First-principles data

| formula | symmetry | case | theory | remark | calculated band gap [eV] |
|---|---|---|---|---|---|
| InGaBN3 | Cm | - | GW (G0W0@PBE) | - | 2.2 |
| F4 Fe1 Li1 | I41/amd | - | PBE0 | not the ground state | 5.1 |
| C2 Cs2 Pd1 | P-3m1 | - | HSE06@PBE | - | 2.6 |
| Pd1 S6 Ta1 V1 | - | 2D form | DFT-PBEsol | - | 0.0 |